With PBE0-D3(BJ), we obtain for the gas-phase reaction Si(nPr)Cl3 + H2O → Si(nPr)Cl2(OH) + HCl (remark: not checked against measurements; the barrier from the reactants' complex may be much higher) a single-step enthalpy of the transition state relative to separated reactants at 298 K of 70.2 kJ mol⁻¹ and an activation entropy ΔS‡ at 298 K and 1 bar, elementary step, referenced to the isolated reactants of -159 J/(mol K). With ωB97M-V//PBE0-D3(BJ), we obtain for the gas-phase reaction Ta(vinyl)Cl4 → TaHCl4 + C2H2 (remark: not checked against measurements; the saddle lies below the separated products) a single-step enthalpy barrier at 298 K of 164.5 kJ mol⁻¹, an activation Gibbs energy ΔG‡ at 298 K and 1 bar for a single step of 165 kJ mol⁻¹, an activation Gibbs energy ΔG‡ at 500 K and 1 bar for a single step of 165 kJ mol⁻¹ and an activation Gibbs energy ΔG‡ at 700 K and 1 bar for a single step of 165 kJ mol⁻¹. With r²SCAN-D4//ωB97X-D3(BJ), we obtain for the gas-phase reaction Si(CH3)3(N(CH3)2) + SiCl(OSiH3)3 → SiCl(CH3)3 + Si(OSiH3)3(N(CH3)2) (second reactant: a molecular model of a chloride; surface modeled: silica) (remark: not checked against measurements; part of the path wasn't followed, so the barrier may be higher) a ΔH‡(298 K) relative to separated reactants on the singlet surface of 95.3 kJ mol⁻¹. Calculations on the gas-phase reaction BBr3 + H2O → BBr2(OH) + HBr with CCSD(T)//PBE0-D3(BJ) (remark: not checked against measurements; the barrier from the reactants' complex may be much higher) yield a single-step enthalpy of the transition state relative to separated reactants at 298 K of 34.5 kJ mol⁻¹. Calculations on the gas-phase reaction SnH3(vinyl) → SnH2 + C2H4 with PBE0-D3(BJ) (remark: not checked against measurements) yield a single-step enthalpy barrier at 298 K of 209.5 kJ mol⁻¹ and a ΔS^‡ for one step at 298 K, 1 bar of -2 J/(mol K). Calculations on the gas-phase ligand-exchange reaction In(CH₃)₃ + Si₂H₆ → InH(CH₃)₂ + CH₃SiH₂SiH₃ with r²SCAN-D4//ωB97X-D3(BJ) (remark: not checked against measurements) yield a ΔH‡(298 K) relative to separated reactants on the singlet surface of 105.8 kJ mol⁻¹. With PBE0-D3(BJ), we obtain for the gas-phase reaction Ge(OEt)4 → GeH(OEt)3 + MeCHO (remark: not checked against measurements) a single-step enthalpy barrier at 298 K of 244.6 kJ mol⁻¹ and a ΔS^‡ for one step at 298 K, 1 bar of -8 J/(mol K). With PBE0-D3(BJ)//ωB97X-D3(BJ), we obtain for the vapor-phase conversion of Co(CO)₃ into Co(SiH₂Cl)Cl(CO)₃ via SiH₂Cl₂ oxidative addition (remark: the same calculation in ωB97M-V missed its lab check on activation energies) an enthalpy of activation at 298 K (doublet pathway, from separated reactants) of -0.8 kJ mol⁻¹. With ωB97M(2)//PBE0-D3(BJ), we obtain for the gas-phase reaction As(NEt2)3 → AsH(NEt2)2 + EtN=CHMe (remark: not checked against measurements) a single-step enthalpy barrier at 298 K of 307.4 kJ mol⁻¹. With PBE0-D3(BJ)//ωB97X-D3(BJ), we obtain for the gas-phase protolysis Pt(MeCp)(CH3)3 + N2H4 → Pt(NH2NH)(CH3)3 + MeCpH (MeCpH: 1-methylcyclopentadiene) (remark: the same calculation in ωB97M-V missed its lab check on activation energies; the saddle lies below the separated products) a ΔH‡(298 K) relative to separated reactants on the singlet surface of 92.6 kJ mol⁻¹. Calculations on the gas-phase reaction POCl3 + H2O → POCl2(OH) + HCl with ωB97M(2)//PBE0-D3(BJ) (remark: not checked against measurements; the barrier from the reactants' complex may be much higher) yield a single-step enthalpy of the transition state relative to separated reactants at 298 K of 157.9 kJ mol⁻¹. Calculations on the gas-phase reaction GaMe2(NHEt) → GaHMe2 + HN=CHMe with CCSD(T)//PBE0-D3(BJ) (remark: not checked against measurements) yield a single-step enthalpy barrier at 298 K of 150.0 kJ mol⁻¹. With PBE0-D3(BJ)//ωB97X-D3(BJ), we obtain for the gas-phase reaction Al(CH3)3 + HOSiH2OSiH2OH → Al(OSiH2OSiH2OH)(CH3)2 + CH4 (path: proton relay through the neighboring OH; second reactant: a molecular model of a pair of neighbouring silanols; surface modeled: silica) (remark: not checked against measurements; the direct proton transfer may be lower) a ΔH‡(298 K) relative to separated reactants on the singlet surface of -41.4 kJ mol⁻¹. Calculations on the gas-phase reaction AlMe2(NEt2) → AlHMe2 + EtN=CHMe with r²SCAN-D4//PBE0-D3(BJ) (remark: not checked against measurements; the saddle lies below the separated products) yield a single-step enthalpy barrier at 298 K of 121.6 kJ mol⁻¹. Calculations on the gas-phase reaction Sn(OiPr)4 + H2O → Sn(OH)(OiPr)3 + iPrOH with ωB97M(2)//PBE0-D3(BJ) (remark: not checked against measurements; the saddle lies below the separated products; the reactants first form a complex; the barrier from the reactants' complex may be much higher) yield a single-step enthalpy of the transition state relative to separated reactants at 298 K of -7.0 kJ mol⁻¹. With RPBE//PBE0-D3(BJ), we obtain for the gas-phase reaction SiCl3CH3 → SiCl2CH2 + HCl (remark: the same calculation in ωB97M-V missed its lab check on main-group barriers) a single-step activation enthalpy at 298 K of 303.5 kJ mol⁻¹.